Within r²SCAN+rVV10, Y2Ga2AlN5 [R-3m] is found to have an E_form of -1.0 eV/atom.

Zr4Pt3NiGe4 [R3m] was studied in DFT (r2SCAN), where its E_form equals -1.0 eV/atom.